DFT results

According to r²SCAN, an O atom (bonded to 4 Zn; 3.41 Å from the defect) at an O vacancy (charge 0; the missing O was bonded to 2 Ga and 1 Zn; nearest metals In at 2.1 Å, Zn at 2.1 Å, Ga at 2.2 Å, Ga at 2.9 Å and In at 3.2 Å) in a-InGaZnO4 (remark: such values missed their lab check; a learned potential made the glass) has a quadrupole coupling C_Q of ¹⁷O of 1.85 MHz and a field-gradient asymmetry η of 0.33.